{"compound": "Hg2Zn3Se2STe2", "space_group": "Cm, no. 8", "method": "hybrid DFT (HSE06)", "computed band gap [eV]": 0.9}
{"compound": "CoAuSn4", "space_group": "P4/mmm", "system": "(101) surface, 11.1 Å film", "method": "hybrid DFT (HSE06)", "computed band gap [eV]": 0.0}
{"compound": "magnesium orthostannate", "space_group": "Cmc2_1, no. 36", "method": "WC", "computed band gap [eV]": 2.6}
{"compound": "(100) MgHf2In3 surface", "space_group": "Cmmm, no. 65", "system": "4.2-Å-thick slab", "method": "hybrid DFT (HSE06)", "computed band gap [eV]": 0.0}
{"compound": "MnCoPt4Ni8", "space_group": "P-1, no. 2", "method": "hybrid DFT (HSE06)", "computed band gap [eV]": 0.0}
{"compound": "calcium metastannate", "system": "(110) thin film, thickness t ≈ 12 Å (ordered-cell indices), Sr substitution at the outermost Ca sites", "method": "HISS", "remark": "doubtful: the cells may differ in a second way, such as a distortion that only some of them made, so their differences needn't come from the stated change", "computed band gap [eV]": 4.3}
{"compound": "Li3Ba2TaN4", "space_group": "C2/c", "method": "GW (G₀W₀@PBEsol)", "computed band gap [eV]": 3.2}
{"compound": "Mg3Ga", "system": "(111) thin film, thickness ~12 Å, Y replacing the outermost Ga atoms", "method": "HISS", "computed band gap [eV]": 0.0}